W solute at a symmetric Σ11 (113)/[1$\bar{1}$0] tilt boundary in BCC Mo (on Mo sites, solute coverage 1.01 atoms/nm²) was studied in r²SCAN (remark: the solute's site lies off the boundary plane), where its nearest-neighbour W–Mo spacing (minimum) equals 2.67 angstrom, its W solute Bader net charge equals -0.14 e and its solute-induced expansion normal to the boundary (relative to the clean boundary) equals 0.00 angstrom.